Formula & Space group & System & Theory & Result \\
\hline
TaZrCN & No. 166 & constrained to the TaNbCN lattice & r²SCAN & density of states within about 0.2 eV of the Fermi level 0.257 states/eV per atom \\
InB3NP3 & Pm & at 3 GPa & GGA-PBEsol & density of states within about 0.2 eV of the Fermi level 0.194 states/eV per atom \\
ScIrSi$_{3}$ & No. 107 & constrained to the YIrSi$_{3}$ lattice & PBEsol+SOC & density of states within about 0.2 eV of the Fermi level 0.321 states/eV per atom \\
Ba2CoLiN & P4/mmm & on the lattice of Ba2CoAgN & r2SCAN+rVV10 & density of states within about 0.2 eV of the Fermi level 0.503 states/eV per atom; largest spin moment on one atom 0.000 μB \\